Formula, Symmetry, Case, Functional, Remark, Result
Rb₂Na₂MgCd₃Bi₄, Fmm2, -, r2SCAN meta-GGA, -, B0 18 GPa
Zr2Fe8SiGe3, Amm2, -, rMS-RPBEl, doubtful: it includes the strain energy of another functional's geometry, formation energy -0.33 eV atom⁻¹
LaH₂Cl, -, "point defect V_Cl⁰ in a sheet, 72-atom cell", HSE12s, doubtful, electron affinity 3.56 eV
MnSn₂SbO₈, Cmmm, -, PBEsol+SOC, -, electronic density of states near the Fermi level (within about 0.4 eV) 0.142 states/eV per atom; maximum local spin moment 3.614 μB; largest orbital moment magnitude on any atom 0.008 μB
Au₅Ag, P-6m2, -, r2SCAN meta-GGA, -, lattice parameter a 2.893 Å; lattice constant c 14.54 Å
LaAu₂Ag₂ (100), I4/mmm, 4.0 Å film, r²SCAN+SOC, -, electronic density of states near the Fermi level (within about 0.2 eV) 0.785 states/eV per atom
h-TiAl₂, -, "point defect Cu_Al (site 3 of 3), 1 in 24", HSE06 hybrid DFT, -, substitutional energy 0.54 eV
Na₂PdH₆ (111), Fm-3m, 8.3 Å film, DFT (PBEsol), -, electron affinity 2.50 eV
FePdNi4, C2/m, "(100) surface, 7.5 Å film", HSE06 hybrid DFT, -, electronic density of states near the Fermi level (within about 0.2 eV) 0.292 states/eV per atom; electron spin polarization in an energy window around EF -9.00 %; maximum local spin moment 3.413 μB
ZrPtS₃Te, P3m1, -, rVV10, -, elastic stiffness coefficient c33 38.73 GPa; elastic stiffness coefficient c44 12.57 GPa; VRH Poisson's ratio 0.257
Ge₂Se₃, C2/m, -, SCAN+rVV10, -, electronic density of states near the Fermi level (within about 0.4 eV) 0.435 states/eV per atom
CaPb₂O₅, P-1, -, HSE06 hybrid DFT, -, calculated band gap Eg 1.59 eV
TaPt₁₄Cu, P4/mmm, "point defect Al_Pt (site 5 of 5), 3.57% Al", DFT (PBEsol), -, electronic density of states near the Fermi level (within about 0.4 eV) 0.937 states/eV per atom
Hf₄AlP, I422, "point defect Zr_Hf, 1 in 16", DFT (PBEsol), -, electronic density of states near the Fermi level (within about 0.4 eV) 0.511 states/eV per atom
YAgZrS₄, Imma, -, DFT (PBEsol), -, calculated band gap Eg 0.38 eV
ScAgTe2, P-421m, "(001) surface, 18.2 Å film", DFT (PBEsol), -, VBM depth below vacuum 4.92 eV
Mg₂Cd₂HgTe₅, C2, "point defect V_Te⁰ (next to 1 Cd, 1 Hg and 2 Mg), 30-atom cell, from the pure elements", r2SCAN meta-GGA, -, formation energy 2.33 eV
Ruddlesden-Popper Ba2SnO4, I4/mmm, "Mo substituting for Sn, 1 in 5", r2SCAN meta-GGA, doubtful, maximum local spin moment 1.227 μB
Ti₂Mo₂S₇Te, P3m1, "point defect Zr_Ti (3-fold site), 1 in 8", r²SCAN+D3(BJ), -, electronic density of states near the Fermi level (within about 0.4 eV) 0.290 states/eV per atom; electron spin polarization in an energy window around EF 22.02 %; net spin magnetisation per cell 2.884 μB; maximum local spin moment 0.539 μB
BaMgAg2In, I-4m2, "Cs substituting for Ba, 1 in 5", r2SCAN meta-GGA, -, substitutional energy 1.75 eV
Au₃In₄, C2/m, "point defect V_Au⁰ (next to 1 Au and 7 In), 28-atom cell, Au-rich", HSE06 hybrid DFT, doubtful: it includes the strain energy of another functional's geometry, formation energy 1.20 eV
AlB2-type TaB₂ (11-20), P6/mmm, 6.2 Å film, DFT (PBEsol), -, surface energy 2.71 J/m²
MgScZr2C, P4/mmm, "O substituting for C, 1 in 6", BEEF-vdW, doubtful: it includes the strain energy of another functional's geometry, substitutional energy -4.20 eV
Pb7SnSe8, P-1, "neutral Sn-on-Se antisite (site 4 of 4), 32-atom cell, from the pure elements", MACE-MPA-0 (machine-learned potential), -, formation energy 2.19 eV